{"formula": "KMoSbO5", "sg": "P2_1/c", "xc": "r2SCAN meta-GGA", "formation enthalpy [eV per atom]": -2.0}
{"formula": "tantalum manganese iron carbide TaMn2FeC", "sg": "P4/mmm", "xc": "r2SCAN meta-GGA", "formation enthalpy [eV per atom]": 0.0}
{"formula": "strontium scandium vanadium oxide Sr3ScV2O9", "sg": "P-3m1", "xc": "r2SCAN+U", "formation enthalpy [eV per atom]": -3.1}
{"formula": "W-Pd-Cu compound WPd6Cu", "sg": "P4/mmm", "xc": "r2SCAN meta-GGA", "formation enthalpy [eV per atom]": -0.1}
{"formula": "Ag-Zn-Al compound Ag2ZnAl", "sg": "P4/mmm", "xc": "r2SCAN meta-GGA", "formation enthalpy [eV per atom]": 0.0}
{"formula": "Pa2ZnSi3", "sg": "P-6m2", "xc": "r2SCAN meta-GGA", "formation enthalpy [eV per atom]": -0.5}
{"formula": "rubidium indium bromide RbIn3Br4", "sg": "Cmmm", "xc": "r2SCAN+rVV10", "formation enthalpy [eV per atom]": -1.0}
{"formula": "lanthanum iridium gallium arsenide La2Ir4GaAs3", "sg": "P-4m2", "xc": "r2SCAN meta-GGA", "formation enthalpy [eV per atom]": -0.9}
{"formula": "mercury cobalt plutonium oxide HgCoPu2O8", "sg": "Cmmm", "xc": "r2SCAN+U", "formation enthalpy [eV per atom]": -2.0}
{"formula": "CNS2F5", "sg": "P-1", "xc": "r2SCAN+rVV10", "formation enthalpy [eV per atom]": -1.1}
{"formula": "Mg-Au-In compound Mg2AuIn8", "sg": "P4/mmm", "xc": "r2SCAN meta-GGA", "formation enthalpy [eV per atom]": -0.1}
{"formula": "palladium tin selenide Pd5SnSe", "sg": "P4/mmm", "xc": "r2SCAN meta-GGA", "formation enthalpy [eV per atom]": -0.4}
{"formula": "Cs2NbTeS2", "sg": "C2/m", "xc": "r2SCAN+rVV10", "formation enthalpy [eV per atom]": -1.3}
{"formula": "CaFeB", "sg": "P4/nmm", "xc": "r2SCAN+rVV10", "formation enthalpy [eV per atom]": -0.1}
{"formula": "potassium uranium zirconium selenide K2UZr2Se6", "sg": "C2/m", "xc": "r2SCAN+rVV10", "formation enthalpy [eV per atom]": -1.6}
{"formula": "lanthanum titanium selenide La3TiSe6", "sg": "Cmc2_1", "xc": "r2SCAN+rVV10", "formation enthalpy [eV per atom]": -2.0}